Computed values

| Formula | Symmetry | Method | Principal EFG component V_zz at the Hf site [×10²¹ V/m²] | Quadrupole asymmetry parameter for hafnium | Absolute value of the nuclear quadrupole coupling constant of hafnium [MHz] | Highest ν_NQR(Hf) [MHz] |
|---|---|---|---|---|---|---|
| HfZr3Bi2As2 | P3m1 | DFT-r2SCAN | -5.25 | 0.00 | 428 | 91.7 |